{"formula": "amorphous InGaZnO4 cooled from the melt at 270 K/ps", "case": "O atom (bonded to 2 In and 1 Zn; to 2 In and 2 Zn without the defect; 3.79 Å from the defect) at an O vacancy (charge 0; the missing O was bonded to 1 In, 1 Ga and 2 Zn; nearest metals Zn at 1.7 Å, Zn at 1.7 Å, Ga at 1.7 Å, In at 2.4 Å and In at 3.4 Å)", "xc": "LAK on r²SCAN geometries", "remark": "such values missed their lab check; a learned potential made the glass; includes a lasting rearrangement of the glass", "¹⁷O QCC (C_Q) [MHz]": 4.81}